amorphous InGaZnO4 surface with 6.9 OH groups per nm², band of the bend of OH bonded to In and Zr (the highest in wavenumber of 3 such; one mode per cell) at the reacting site after the step O-ZrCl3* + H2O → O-ZrCl2(OH)* + HCl (earlier: ZrCl4 binds at O-H and loses Cl as HCl), 1.2 nm² supercell by PBEsol (remark: not checked against measurements; one small patch, and a learned potential made the glass; other bonds also changed, which the equation doesn't show; the product may have lower forms) → infrared intensity (per cell, field normal to the surface) 10 km/mol
amorphous SiO2 surface with 4.1 OH groups per nm², band of the bend of OH bonded to Si (the highest in wavenumber of 3 such; one mode per cell) at the reacting site after the step (O)2Hf(NEtMe)2* + H2O → (O)2Hf(NEtMe)(OH)* + HNEtMe (earlier: Hf(NEtMe)4 binds at O-H and loses NEtMe as HNEtMe, then the grafted group loses NEtMe as HNEtMe to another O-H), 1.5 nm² supercell by rev-vdW-DF2 (remark: not checked against measurements; one small patch, and a learned potential made the glass; the product may have lower forms) → infrared intensity (per cell, field normal to the surface) 34 km/mol